Computed values

Ag₁₆Cu₈PtP₇Se₃₂ (space group P1) / r²SCAN / V/N 23 Å^3/atom
Hf15OsGe16 (space group Cm) / r²SCAN / V/N 18 Å^3/atom
Co14Al (space group P42/mnm) / r²SCAN / D_calc 8.56 g/cc / E_compound − E_competing phases 94 meV/atom / cohesion energy 4.63 eV per atom / DOS(E_F) 0.92 per eV per atom
Zr₆FeBi₂ (space group P6̄2m), (101̄0) slab / r²SCAN / work function 3.7 eV
NaGaP (space group C2/m) / r²SCAN / electronic contribution to the dielectric constant from r2SCAN 9.32
Fe₂Co₃Si (space group Cmmm) / r²SCAN / D_calc 7.86 g/cc / E_compound − E_competing phases 43 meV/atom / cohesion energy 4.99 eV per atom / DOS(E_F) 0.28 per eV per atom
Mg₈Sc₁₅AlO₃₂ (space group R3̄m) / r2SCAN0 / computed bandgap 7.0 eV
CuHg₂BSe₄ (space group I4̄) / r2SCAN+rVV10 / D_calc 7.44 g/cc / E_compound − E_competing phases 38 meV/atom / cohesion energy 3.04 eV per atom
AgSbS (space group Pnma), (201) slab / r2SCAN+rVV10 / E_surf 0.4 J/m²
Mg₂SeS (space group P4̄m2), start: r²SCAN / G0W0 from r2SCAN / minimum direct band gap E_g (G0W0 on r2SCAN) 4.88 eV / G₀W₀/r²SCAN gap difference E_g(direct) − E_g(fundamental) 0.00 eV
CuMg₂GaSe₄ (space group I4̄2m) / QSGW with the vertex / fundamental gap from vertex-corrected quasiparticle self-consistent GW 2.66 eV / minimum direct band gap from QSGW with vertex corrections 2.66 eV
Bi24InGa7O48 (space group Cm) / r2SCANh / V/N 16 Å^3/atom